Calculations on the neutral Pd vacancy (V_Pd) in Mg-Pd-Zn compound Mg2PdZn5 [I4/mmm] (32-atom cell) with GGA-PBEsol yield a density of states within about 0.4 eV of the Fermi level of 0.317 states/eV per atom. Calculations on the neutral Ga vacancy (V_Ga) (site 2 of 3) in Zn-Ga-Al compound ZnGa8Al2 [P4/mmm] (33-atom cell) with r2SCAN+SOC yield a density of states within about 0.4 eV of the Fermi level of 0.363 states/eV per atom.